r2SCAN+rVV10 gives the PrMg (100) [Pm-3m]/NbRh<sub>3</sub> (100) [Pm-3m] interface a separation work of 3.86 J m⁻², a smallest cross-interface atomic separation of 2.86 angstrom and a junction contact potential of -2.04 eV.
r2SCAN+rVV10 gives I4/mmm WSi2(001) on C2/c Y2SiO5(10-1) (remark: this method failed a lab check: work of separation) a separation work of 1.36 J m⁻².
r2SCAN+rVV10 gives the TiSi<sub>2</sub> (021) [Cmcm]/GaP (110) [F-43m] interface (remark: this method failed a lab check: work of separation) a separation work of 1.35 J m⁻².
r2SCAN+rVV10 gives Fm-3m Co(111) on P63/mmc Mg(0001) a separation work of 2.71 J m⁻², a smallest cross-interface atomic separation of 2.51 angstrom and a junction contact potential of 1.47 eV.